Compound  Symmetry  Case  Method  Remark  Result
ordered Ga₀.₅Al₀.₅BP₂  Pm  -2.4% (100) biaxial strain, out-of-plane dimension fixed  HSE06  -  lowest Γ-point phonon frequency excluding acoustic modes (imaginary reported as negative) 80.42 cm^-1
Ga4Te3Se  P3m1  -  r2SCAN+D3(BJ)  -  lowest Γ-point phonon frequency excluding acoustic modes (imaginary reported as negative) 16.78 cm^-1
NiAg₂  I4/mmm  -  EAM (force field)  -  lowest Γ-point phonon frequency excluding acoustic modes (imaginary reported as negative) 98.17 cm^-1
ordered NaSn₀.₅Ge₀.₅Br₃  R3  -  HSE06  doubtful: the cell's symmetry or starting geometry may have kept it from a lower structure  lowest Γ-point phonon frequency excluding acoustic modes (imaginary reported as negative) -48.32 cm^-1
ordered Ti₃Te₀.₅Se₁.₅  Amm2  -  r2SCAN+rVV10  -  lowest Γ-point phonon frequency excluding acoustic modes (imaginary reported as negative) 77.63 cm^-1
Ge₃SeTe₂  P3m1  (0001) in-plane biaxial strain of +1.2%  PET-OMat-S (machine-learned potential)  -  lowest Γ-point phonon frequency excluding acoustic modes (imaginary reported as negative) 48.60 cm^-1
Cs₂CaH₂F₂  I4/mmm  2 GPa  BEEF-vdW  -  lowest Γ-point phonon frequency excluding acoustic modes (imaginary reported as negative) 52.34 cm^-1
B19 WIr  -  -  LDA  -  lowest Γ-point phonon frequency excluding acoustic modes (imaginary reported as negative) 102.3 cm^-1
ScAg  Cmcm  -  PET-OMAD-S (machine-learned potential)  -  lowest Γ-point phonon frequency excluding acoustic modes (imaginary reported as negative) 92.66 cm^-1
Ti₂Mo₂C₃  I4/mmm  -  PBEsol  -  lowest Γ-point phonon frequency excluding acoustic modes (imaginary reported as negative) 175.3 cm^-1; phonon-limited basal-plane resistivity at 300 K 30.10 micro-ohm cm; ρ_ph(300 K) along c 53.31 micro-ohm cm; electron-phonon coupling strength λ 0.749; electron mean free path at 300 K 3.239 nm
montroydite (HgO)  -  -  rVV10  -  lowest Γ-point phonon frequency excluding acoustic modes (imaginary reported as negative) 36.18 cm^-1
GeTe  Pmn2₁  -  rVV10  -  lowest Γ-point phonon frequency excluding acoustic modes (imaginary reported as negative) 39.03 cm^-1
K2ZnSe2  Ibam  on the lattice of K2ZnTe2  r²SCAN  -  lowest Γ-point phonon frequency excluding acoustic modes (imaginary reported as negative) 42.27 cm^-1
Na₂PtSe₂  Cmc2₁  ε_[010] = -1.2%, uniaxial  HSE06  -  lowest Γ-point phonon frequency excluding acoustic modes (imaginary reported as negative) 18.83 cm^-1
zincblende CdSe  F4̄3m  (110) in-plane biaxial strain of -2%  PET-OMat-S (machine-learned potential)  -  lowest Γ-point phonon frequency excluding acoustic modes (imaginary reported as negative) 160.8 cm^-1
Rh2Ni2Mg3In  Fmmm  +3% biaxial strain in the (100) plane, other dimensions held  PBEsol  -  lowest Γ-point phonon frequency excluding acoustic modes (imaginary reported as negative) 62.17 cm^-1
ordered W₀.₂₅Mo₀.₇₅S₂  P6̄m2  [11̄00]–[0001] shear strain: +2.25%  r2SCAN+D3(BJ)  -  lowest Γ-point phonon frequency excluding acoustic modes (imaginary reported as negative) 17.14 cm^-1
Cs2BaCl4  I4/mmm  -  PET-OMat-S (machine-learned potential)  -  lowest Γ-point phonon frequency excluding acoustic modes (imaginary reported as negative) -40.45 cm^-1
rock-salt ScN  Fm-3m  +1.5% biaxial strain in the (110) plane  r²SCAN  -  lowest Γ-point phonon frequency excluding acoustic modes (imaginary reported as negative) 253.6 cm^-1
Mn2FeGe  F-43m  -  HSE12  doubtful  lowest Γ-point phonon frequency excluding acoustic modes (imaginary reported as negative) 132.6 cm^-1
CuAgGa2Se2Te2  P1  on the lattice of CuAgAl2Se2Te2  r²SCAN  -  lowest Γ-point phonon frequency excluding acoustic modes (imaginary reported as negative) 43.20 cm^-1
WCoIr  Imm2  -  r²SCAN  -  lowest Γ-point phonon frequency excluding acoustic modes (imaginary reported as negative) 124.8 cm^-1
MnHfO₃  R3̄  in the unit cell of MnPtO₃  r²SCAN  -  lowest Γ-point phonon frequency excluding acoustic modes (imaginary reported as negative) 127.1 cm^-1
ZrPt6Al  P4/mmm  -  PBEsol  -  lowest Γ-point phonon frequency excluding acoustic modes (imaginary reported as negative) 85.38 cm^-1; phonon-limited basal-plane resistivity at 300 K 25.41 micro-ohm cm; ρ_ph(300 K) along c 26.21 micro-ohm cm; electron-phonon coupling strength λ 0.250; electron mean free path at 300 K 7.786 nm
Nb₃VC₂N₂  R3̄m  -  PET-OMat-S (machine-learned potential)  -  lowest Γ-point phonon frequency excluding acoustic modes (imaginary reported as negative) -91.26 cm^-1
YZrAg₄  Cmmm  -  PBEsol  -  lowest Γ-point phonon frequency excluding acoustic modes (imaginary reported as negative) 19.68 cm^-1; electron-phonon coupling strength λ 0.165; electron mean free path at 300 K 11.40 nm
CdZn4S3Te2  R3m  +1.5% biaxial strain in the (11-20) plane  PBEsol  -  lowest Γ-point phonon frequency excluding acoustic modes (imaginary reported as negative) 28.39 cm^-1
FeCr₂S₄  C2/m  (001) in-plane biaxial strain of -1.6%  PBEsol  -  lowest Γ-point phonon frequency excluding acoustic modes (imaginary reported as negative) 157.0 cm^-1
HfRhBi  F4̄3m  in the unit cell of HfRhSb  PBEsol  -  lowest Γ-point phonon frequency excluding acoustic modes (imaginary reported as negative) 151.4 cm^-1; Δn (n_e − n_o) 0.000
SnBi₂Se₂Te₂  R3m  (0001) in-plane biaxial strain of +0.8%  r2SCAN+rVV10  -  lowest Γ-point phonon frequency excluding acoustic modes (imaginary reported as negative) 29.85 cm^-1
Pb₂SnS₂Se  P3m1  -  PBEsol  -  lowest Γ-point phonon frequency excluding acoustic modes (imaginary reported as negative) 47.23 cm^-1
VTa₂B₂  P4/mbm  -  PET-OMAD-S (machine-learned potential)  -  lowest Γ-point phonon frequency excluding acoustic modes (imaginary reported as negative) 120.5 cm^-1